Sc2CrVO6 (space group #146) / r2SCAN + SOC / magnetic anisotropy constant -0.21 MJ/m³ / magnetic anisotropy energy -0.071 meV per magnetic atom
MgFe4Al8 (space group #139) / r2SCAN + SOC / magnetic anisotropy constant -0.053 MJ/m³ / magnetic anisotropy energy -0.015 meV per magnetic atom
Zr3Co2 (space group #12) / r2SCAN + SOC / magnetic anisotropy constant 0.18 MJ/m³ / magnetic anisotropy energy 0.051 meV per magnetic atom
HfVSe4 (space group #12) / r2SCAN + SOC / magnetic anisotropy constant 0.17 MJ/m³
SrFe4Al8 (space group #139) / r2SCAN + SOC / magnetic anisotropy constant 0.063 MJ/m³ / magnetic anisotropy energy 0.020 meV per magnetic atom / magnetic anisotropy field 0.33 T / magnetic hardness parameter 0.58 / bound on the energy product 47 kJ/m³
Na2CaMnF6 (space group R3) / r2SCAN + SOC / magnetic anisotropy constant -0.0029 MJ/m³ / magnetic anisotropy energy -0.0025 meV per magnetic atom
RbGeVTe3 (space group P21/m) / r2SCAN + SOC / magnetic anisotropy constant 0.012 MJ/m³ / magnetic anisotropy energy 0.015 meV per magnetic atom
GdYCBr2 (space group #156) / r2SCAN + SOC / magnetic anisotropy constant -0.47 MJ/m³ / magnetic anisotropy energy -0.35 meV per magnetic atom
RbMnBr3 (space group #194) / r2SCAN + SOC / magnetic anisotropy constant -0.077 MJ/m³ / magnetic anisotropy energy -0.073 meV per magnetic atom
Fe5Pt4 (space group #139) / r2SCAN + SOC / magnetic anisotropy constant -0.80 MJ/m³ / magnetic anisotropy energy -0.12 meV per magnetic atom
CrPd5 (space group #189) / r2SCAN + SOC / magnetic anisotropy constant -0.058 MJ/m³ / magnetic anisotropy energy -0.032 meV per magnetic atom
Sc4Co3Ag (space group P4/mmm) / r2SCAN + SOC / magnetic anisotropy constant 0.044 MJ/m³ / magnetic anisotropy energy 0.012 meV per magnetic atom
Mn3Al9Si (space group #194) / r2SCAN + SOC / magnetic anisotropy constant -0.22 MJ/m³ / magnetic anisotropy energy -0.084 meV per magnetic atom
RhPt2Ag (space group #166) / r2SCAN + SOC / magnetic anisotropy constant 6.12 MJ/m³ / magnetic anisotropy energy 2.3 meV per magnetic atom / magnetic anisotropy field 59 T / magnetic hardness parameter 10.69 / bound on the energy product 13 kJ/m³
TiV3N4 (space group Pm-3m) / r2SCAN + SOC / magnetic anisotropy constant -0.042 MJ/m³ / magnetic anisotropy energy -0.0064 meV per magnetic atom
Mn3PdAl4 (space group #47) / r2SCAN + SOC / magnetic anisotropy constant 0.023 MJ/m³ / magnetic anisotropy energy 0.0053 meV per magnetic atom
Li2GdYF8 (space group I-4) / r2SCAN + SOC / magnetic anisotropy constant 0.090 MJ/m³ / magnetic anisotropy energy 0.081 meV per magnetic atom
La12MgCo6 (space group Im-3) / r2SCAN + SOC / magnetic anisotropy constant 0.20 MJ/m³ / magnetic anisotropy energy 0.11 meV per magnetic atom
Sc5CrRu6 (space group Immm) / r2SCAN + SOC / magnetic anisotropy constant 0.021 MJ/m³ / magnetic anisotropy energy 0.024 meV per magnetic atom
Y2CoCu (space group #11) / r2SCAN + SOC / magnetic anisotropy constant 0.013 MJ/m³ / magnetic anisotropy energy 0.0071 meV per magnetic atom
LiVSi2O6 pyroxene / r2SCAN + SOC / magnetic anisotropy constant 0.0089 MJ/m³ / magnetic anisotropy energy 0.0057 meV per magnetic atom
Y2Co3Si (space group #194) / r2SCAN + SOC / magnetic anisotropy constant -0.26 MJ/m³ / magnetic anisotropy energy -0.051 meV per magnetic atom
Sc2MnCo2 (space group #71) / r2SCAN + SOC / magnetic anisotropy constant 0.093 MJ/m³ / magnetic anisotropy energy 0.015 meV per magnetic atom / magnetic anisotropy field 0.38 T / magnetic hardness parameter 0.56 / bound on the energy product 73 kJ/m³
Fe2Pd3Ag (space group P4/mmm) / r2SCAN + SOC / magnetic anisotropy constant -0.50 MJ/m³ / magnetic anisotropy energy -0.14 meV per magnetic atom